crystal  space group  measured  functional  result
CsMn5S8  No. 1  -  r²SCAN  magnetization 0.16 T
KLi3Fe(C2O4)3  No. 15  -  r2SCAN+U  magnetization 0.17 T
Li2V18O39  C2/m  -  r2SCAN+U  magnetization 0.24 T; spin polarisation P(EF) 100 %
Sc5CuAl4  No. 123  -  r²SCAN  magnetization 0.001 T; spin polarisation P(EF) 12 %
Rb2MoBr2F4  No. 139  -  r2SCAN+U+rVV10  magnetization 0.10 T
Y3FeZn  No. 12  -  r²SCAN  magnetization 0.061 T; spin polarisation P(EF) -11 %
LiMn2SnO6  No. 1  -  r2SCAN+U  magnetization 0.79 T
UFeB4  No. 55  -  r²SCAN  magnetization 0.57 T; spin polarisation P(EF) 60 %
LaFe9Ge4  No. 140  -  r²SCAN  magnetization 1.37 T; spin polarisation P(EF) -47 %
Tl6Fe3Br14  P1  -  r2SCAN+U+rVV10  magnetization 0.062 T
SrNi(SO4)2  No. 148  -  r2SCAN+U  magnetization 0.17 T
BaPdCr2O8  No. 147  -  r²SCAN  magnetization 0.13 T
HfMnAl2  No. 63  -  r²SCAN  magnetization 0.50 T; spin polarisation P(EF) -11 %
EuRh3B2  No. 191  EuRh3B2 (phase not stated): saturation moment per atom = 0.0933 μB (ground state)  r²SCAN  magnetization 1.01 T; spin polarisation P(EF) 41 %
Rh3Pd2Pt3  C2/m  -  r²SCAN  magnetization 0.40 T; spin polarisation P(EF) 12 %
VCrMnAl  No. 216  -  r²SCAN  magnetization 0.67 T; spin polarisation P(EF) -64 %